Ga2Ir3Sr (space group P6/mmm) by DFT-HSE06 -> calculated band gap 0.0 eV
Rh7Zn (space group Fm-3m) by DFT-PBEsol -> calculated band gap 0.0 eV
CoUBa2O6 (space group Fm-3m) by DFT-HSE06 (remark: doubtful) -> calculated band gap 0.0 eV
InNi6Mn (space group P4/mmm) by MS1 -> calculated band gap 0.0 eV
PbBiPO6 (space group P312) by DFT-HSE06 -> calculated band gap 2.2 eV
AlNi2Cd (space group P4/mmm) by DFT-PBEsol -> calculated band gap 0.0 eV
Mg2AgAlTe4 (space group I-42m), -1% biaxial strain in the (100) plane by GW (G0W0@HSE06) -> calculated band gap 3.2 eV
RuLa2LiO6 (space group C2/m) by DFT-HSE06 -> calculated band gap 2.3 eV
GdVO4 (space group I41/amd), +1.5% uniaxial strain along [110], other dimensions held by DFT-r2SCAN -> calculated band gap 3.3 eV
Pt12LaB6 (space group R-3m) by DFT-PBEsol -> calculated band gap 0.0 eV
ordered Ge0.2Si0.8C (space group P3m1) by GW (G0W0@r²SCAN) -> calculated band gap 2.6 eV
Bi2Eu2Yb2O (space group I4/mmm), ε_biax = +4.5% in the (001) plane by DFT-r2SCAN (remark: 4f levels left out) -> calculated band gap 0.0 eV